DFT results

KCo2F6 in F-43m, No. 216 / DFT-HSE06 / calculated band gap: 2.3 eV
KNi2AlO6 in Cm / DFT-HSE06 / calculated band gap: 3.3 eV
K3Fe5O10 in Cm, No. 8 / DFT-r2SCAN / calculated band gap: 0.8 eV
caesium hexafluorohafnate (Cs2HfF6) in Fm-3m, No. 225 / DD-r²SCANH with spin-orbit coupling / calculated band gap: 13.1 eV
Ba2CuO2F2 in I4/mmm / DFT-r2SCAN / calculated band gap: 0.0 eV
tetragonal barium titanium oxide / DFT-HSE06 / calculated band gap: 3.3 eV; vs expt.: band gap 3.3 eV (n-type)
CaZnSi in P6_3/mmc, No. 194 / DFT-r2SCAN / calculated band gap: 0.0 eV
AgHg2InS4 in Cm, No. 8 / DFT-HSE06 / calculated band gap: 0.7 eV
EuSeO3 in Ama2, No. 40 / DFT-r2SCAN / calculated band gap: 0.1 eV
LaLuO3 in R3c / PBE0 / calculated band gap: 6.5 eV; vs expt.: LaLuO3 (perovskite, Pnma): optical gap 5.6 eV
NaTaO2 in P-6m2, No. 187 / DFT-HSE06 / calculated band gap: 2.1 eV
ThI2Br2 in I-4, No. 82 / DFT-HSE06 / calculated band gap: 3.4 eV
Hg2OCl in C2/c / DFT-HSE06 / calculated band gap: 2.8 eV
SiHIF2 in P-1, No. 2 / r²SCAN+D4 / calculated band gap: 5.1 eV
ZrCoAs in R3m, No. 160 / DFT-r2SCAN / calculated band gap: 0.0 eV
tetragonal silicon(IV) sulfide in I-42d, No. 122 / DFT-HSE06 / calculated band gap: 4.2 eV
Rh3TeBr7 in P3m1, No. 156 / DFT-HSE06 / calculated band gap: 2.1 eV
Ga2HfCl6 in Fm-3m, No. 225 / DFT-HSE06 / calculated band gap: 4.8 eV
PbSn3O8 in P2_1/c, No. 14 / r²SCAN+rVV10 / calculated band gap: 0.8 eV
BaAl2Se4 in P4/nbm, No. 125 / DFT-PBE / calculated band gap: 2.9 eV
Cs2PbMgF6 in Fm-3m, No. 225 / DFT-PBE / calculated band gap: 5.3 eV
CsGa4As3S2 in P-4m2, No. 115 / DFT-HSE06 / calculated band gap: 1.6 eV
Cs3KHgSe3 in P31c, No. 159 / DFT-HSE06 / calculated band gap: 2.5 eV
ErScIr4Si4 in P4mm, No. 99 / DFT-PBE (remark: 4f levels left out) / calculated band gap: 0.0 eV
La2CuAuSe4 in P2/c / DFT-HSE06 / calculated band gap: 1.8 eV
La2MnAlO6 in I4/mmm, No. 139 / DFT-HSE06 / calculated band gap: 3.0 eV
Cs2LiCrCl6 in P-3m1 / r²SCAN+U+rVV10 / calculated band gap: 3.1 eV
AgBiPo2 in Pnma, No. 62 / DFT-HSE06 / calculated band gap: 0.1 eV
LiGaTe2 in Pna21 / r²SCAN+D4 / calculated band gap: 2.0 eV; vs expt.: LiGaTe2 (chalcopyrite, I-42d): band gap 2.31 eV
MgSiTe3 in Pcca, No. 54 / DFT-HSE06 / calculated band gap: 2.2 eV
AgAsSe2 in C2/c, No. 15 / DFT-HSE06 / calculated band gap: 0.6 eV; vs expt.: AgAsSe2 (rocksalt (B1), Fm-3m): band gap 0.9 eV
Sc2Ni3Be7 in P6/mmm, No. 191 / DFT-r2SCAN / calculated band gap: 0.0 eV